Calculated properties

BaCdGe (P63/mmc), r2SCAN structure
functional: PBEsol
specific Sharvin conductance, (0001) plane: 0.0388 ×10¹⁵ S/m²
specific Sharvin conductance, (101̄0) plane: 0.0736 ×10¹⁵ S/m²
specific Sharvin conductance, (112̄0) plane: 0.0741 ×10¹⁵ S/m²
specific Sharvin conductance, (101̄1) plane: 0.0701 ×10¹⁵ S/m²

hcp Pb (P6₃/mmc, no. 194), DFT-r2SCAN optimised crystal structure
functional: r2SCAN+SOC
specific Sharvin conductance, (0001) plane: 0.772 ×10¹⁵ S/m²
specific Sharvin conductance, (101̄0) plane: 0.786 ×10¹⁵ S/m²
specific Sharvin conductance, (112̄0) plane: 0.762 ×10¹⁵ S/m²
specific Sharvin conductance, (101̄1) plane: 0.829 ×10¹⁵ S/m²

full-Heusler ScPt₂Sn, DFT-r2SCAN optimised crystal structure
functional: r2SCAN+SOC
remark: the lattice has imaginary phonons at 295 K in one or more functionals
specific Sharvin conductance, (001) plane: 0.670 ×10¹⁵ S/m²
specific Sharvin conductance, (110) plane: 0.706 ×10¹⁵ S/m²
specific Sharvin conductance, (111) plane: 0.726 ×10¹⁵ S/m²

Hf₂PdH₂ (hafnium palladium hydride) (I4/mmm, no. 139), DFT-r2SCAN optimised crystal structure
functional: PBEsol
specific Sharvin conductance, (001) plane: 0.830 ×10¹⁵ S/m²
specific Sharvin conductance, (100) plane: 0.887 ×10¹⁵ S/m²
specific Sharvin conductance, (110) plane: 0.879 ×10¹⁵ S/m²
specific Sharvin conductance, (101) plane: 0.893 ×10¹⁵ S/m²
specific Sharvin conductance, (111) plane: 0.888 ×10¹⁵ S/m²

CaAu2 (Imma), r2SCAN structure, axes a < b < c
functional: r2SCAN
specific Sharvin conductance, (001) plane: 0.484 ×10¹⁵ S/m²
specific Sharvin conductance, (100) plane: 0.522 ×10¹⁵ S/m²
specific Sharvin conductance, (010) plane: 0.370 ×10¹⁵ S/m²
specific Sharvin conductance, (110) plane: 0.515 ×10¹⁵ S/m²
specific Sharvin conductance, (101) plane: 0.519 ×10¹⁵ S/m²
specific Sharvin conductance, (011) plane: 0.431 ×10¹⁵ S/m²

Zr₃AlN (zirconium aluminum nitride) (Cmcm, no. 63), geometry optimized at the r²SCAN level, axis convention a < c < b
functional: LAK
specific Sharvin conductance, (111) plane: 0.659 ×10¹⁵ S/m²

Re₃B (rhenium boride) (Cmcm, no. 63)
functional: r2SCAN
remark: not checked against measurements; the lattice has imaginary phonons at 295 K in one or more functionals
specific Sharvin conductance, (001) plane: 0.831 ×10¹⁵ S/m²
specific Sharvin conductance, (100) plane: 0.920 ×10¹⁵ S/m²
specific Sharvin conductance, (010) plane: 0.537 ×10¹⁵ S/m²
specific Sharvin conductance, (110) plane: 0.898 ×10¹⁵ S/m²
specific Sharvin conductance, (101) plane: 0.934 ×10¹⁵ S/m²
specific Sharvin conductance, (011) plane: 0.771 ×10¹⁵ S/m²

CaNi2Si2 (I4/mmm)
functional: RPBE
remark: not checked against measurements
specific Sharvin conductance, (001) plane: 0.643 ×10¹⁵ S/m²
specific Sharvin conductance, (100) plane: 0.800 ×10¹⁵ S/m²
specific Sharvin conductance, (110) plane: 0.771 ×10¹⁵ S/m²
specific Sharvin conductance, (101) plane: 0.800 ×10¹⁵ S/m²
specific Sharvin conductance, (111) plane: 0.784 ×10¹⁵ S/m²
ballistic conductance per area, mean over all planes: 0.770 ×10¹⁵ S/m²

face-centered cubic Ag
functional: PBEsol
remark: not checked against measurements
specific Sharvin conductance, (001) plane: 0.868 ×10¹⁵ S/m²
specific Sharvin conductance, (110) plane: 0.923 ×10¹⁵ S/m²
specific Sharvin conductance, (111) plane: 0.879 ×10¹⁵ S/m²
ballistic conductance per area, mean over all planes: 0.897 ×10¹⁵ S/m²

Pd-Tl compound Pd₂Tl (Pnma, no. 62), at the r2SCAN equilibrium geometry, lattice constants ordered b < a < c
functional: LAK
specific Sharvin conductance, (111) plane: 0.520 ×10¹⁵ S/m²

Nb3B4 (Immm), r2SCAN structure, axes a < b < c
functional: HSE06
specific Sharvin conductance, (111) plane: 0.720 ×10¹⁵ S/m²

LiPt (P-6m2), r2SCAN structure
functional: r2SCAN+SOC
specific Sharvin conductance, (0001) plane: 0.218 ×10¹⁵ S/m²
specific Sharvin conductance, (101̄0) plane: 0.817 ×10¹⁵ S/m²
specific Sharvin conductance, (112̄0) plane: 0.874 ×10¹⁵ S/m²
specific Sharvin conductance, (101̄1) plane: 0.730 ×10¹⁵ S/m²